First-principles data

Compound; Case; Theory; Remark; Result
(101) surface of α-cristobalite SiO2 with 4.9 Q³ silanols/nm²; band of the O-H stretch of OH bonded to Sn (3 modes per cell) at the reacting site before the step Sn-O-H* + HfCl4 → Sn-O-HfCl3* + HCl (earlier: SnCl4 binds at O-H and loses Cl as HCl, then H2O replaces the grafted group's Cl with OH, releasing HCl (three times)), 1.6 nm² surface cell; rev-vdW-DF2; -; mean length of the stretching bonds 0.975 Å
clean Ru(0001) surface; "band of the C-C stretch of CH bonded to two C and Co (the lower in wavenumber of 2 such; one mode per cell) at the reacting site after the step CoCp(CO)2 → Co(C5H5)(CO)* + CO*, 1.0 nm² surface cell"; r2SCAN+rVV10; the product may have lower forms; "mean length of the stretching bonds 1.426 Å; Cartesian force constant between the bond's two atoms (along the bond) 27.7 eV/Å²"
β-Si3N4(0001) with NH2 and NH coverages of 6.0 and 6.0 nm⁻²; "band of the symmetric Si-O stretch of O bonded to C and Si (mixed with the motion of the slab's own bonds; the lower in wavenumber of 2 such; one mode per cell) at the reacting site after the step N-H* + Si(nPr)(OMe)3 → N-Si(nPr)(OMe)2* + MeOH, 1.5 nm² surface cell"; GGA-PBEsol; the product may have lower forms; mean length of the stretching bonds 1.665 Å
H-capped (001) face of silicon with 2×1 periodicity; "band of the Si-B stretch of BH2 bonded to two Si (mixed with the wag of BH2 bonded to two Si; the higher in wavenumber of 2 such; one mode per cell) at the reacting site after the step BH3(g) + H* → BH2* + H2(g) (at a surface Si atom), 2.4 nm² surface cell"; rev-vdW-DF2; "other bonds also changed, which the equation doesn't show; the product may have lower forms"; mean length of the stretching bonds 1.937 Å
clean Ir(111) surface; "band of the antisymmetric N-C stretch of CH3 bonded to N (mixed with the rock of CH3 bonded to N; the higher in wavenumber of 2 such; one mode per cell) at the reacting site before the step NMe2* + H* → HNMe2 (earlier: HNMe2 dissociates at a bond to H), 1.0 nm² surface cell"; rev-vdW-DF2; -; mean length of the stretching bonds 1.475 Å